Simulation summary

formula  symmetry  system  method  remark  CBM effective mass [m₀]
2H epsilon-GaSe  -  two-dimensional crystal, 1 layer thick  GLLB-SC  -  0.18
Sn2SSe3  P2_1/m  two-dimensional crystal, 2-layer-thick film  r2SCAN+D3(BJ)  doubtful  0.33
Au2WS4  P-42m  -  LDA  -  0.51
SnSiO4  C222_1  -  r2SCAN  -  0.54
InAlO3  R3c  -  PBEsol  -  0.28
α-MoO3  Pnma  two-dimensional crystal, 1 layer thick  PBEsol  -  0.58
Sn2PtS3Se3  Cm  -  r2SCAN  -  0.76
Mg2Cd4SSe5  P3m1  -  PBE  -  0.12
BiTeI  P3m1  -  PBEsol+D3(BJ)  -  0.30
Ge4STeSe2  Pm  -  PBEsol  -  0.23
BiSbSe2Te  R3m  -  r2SCAN+rVV10  -  0.15
Bi2Te3  -  two-dimensional crystal  PBE+D3(BJ)  -  0.09
Al8Sb3As3Bi2  Fmm2  -  PBE  -  0.06
HfSSe  C2/m  two-dimensional crystal, 2-layer-thick film  r2SCAN+D3(BJ)  -  0.51
B4PN3  P-43m  -  SCAN  -  0.35
ZnCd4SSe2Te2  Cm  -  PBE  -  0.06
InGaS2  P6_3mc  two-dimensional crystal, 1 layer thick  r2SCAN+D3(BJ)  -  0.23
Mg4CdSe5  R3m  -  AM05  -  0.17
Pb2MoWO8  I-4  -  r2SCAN  -  1.32
W3MoS4O4  Cm  -  LDA  -  0.64
Ca2TiSnO6  R3  -  r2SCAN+rVV10  doubtful  1.29
MgZn3F8  Immm  -  r2SCAN  -  0.48
YIn2AlO6  R3  -  r2SCAN  -  0.33
β-GaS  P63/mmc  sheet, 2 layers  PBE+D3(BJ)  -  0.52